First-principles data

According to PBEsol on r²SCAN geometries, the model's 17 Ti atoms bonded to three N and two O in the electrode in a stack of monoclinic HfO2(001) between TiN(111) electrodes (remark: atoms' shifts narrowly missed their lab check; one small model of the interface) has an average initial-state shift of the titanium 2p binding energy with respect to its mean value inside the electrode of -0.26 eV, a minimum initial-state Ti 2p core-level shift relative to the mean line inside the electrode of -0.47 eV and a maximum initial-state Ti 2p core-level shift relative to the mean line inside the electrode of -0.09 eV.
According to PBEsol on r²SCAN geometries, the model's 2 Ti atoms bonded to three N and one O in the electrode in a stack of Hf0.5Zr0.5O2 (orthorhombic) between TiN(111) contacts (remark: atoms' shifts narrowly missed their lab check; one small model of the interface; the stack's own moments are left out) has an average initial-state shift of the titanium 2p binding energy with respect to its mean value inside the electrode of -0.61 eV, a minimum initial-state Ti 2p core-level shift relative to the mean line inside the electrode of -0.67 eV and a maximum initial-state Ti 2p core-level shift relative to the mean line inside the electrode of -0.55 eV.
At the PBEsol on r²SCAN geometries level, the model's 6 Ti atoms bonded to five N in the electrode in a stack of pair of (001) TiN electrodes separated by amorphous HfO2 and amorphous SiO2 (stack enriched in O by 1.7 atoms/nm²) (remark: atoms' shifts narrowly missed their lab check; one small model of the interface) shows an average initial-state shift of the titanium 2p binding energy with respect to its mean value inside the electrode of 0.10 eV, a minimum initial-state Ti 2p core-level shift relative to the mean line inside the electrode of 0.05 eV and a maximum initial-state Ti 2p core-level shift relative to the mean line inside the electrode of 0.14 eV.